Calculated properties

| Compound | System | Method | Remark | Result |
|---|---|---|---|---|
| AlH(CH3)2I* → AlH(CH3)I* + CH3* on Al-terminated Al3Ti(110) | - | harmonic transition-state theory on RPBE//rev-vdW-DF2 | only an estimate, as no saddle converged | log10(k_rev/s⁻¹) at 300 °C, per site at unit coverages 7.8 |
| centrosymmetric orthorhombic (Pbcn) HfO2 with Al dopants on 6.25% and Nb dopants on 6.25% of the metal sites | stress-free, one quasi-random Hf28Al2Nb2O64 cell | r2SCAN+rVV10 | - | average Bader charge of Al 2.60 e; average Bader charge of Hf 2.74 e; average Bader charge of Nb 2.90 e; average Bader charge of O -1.37 e |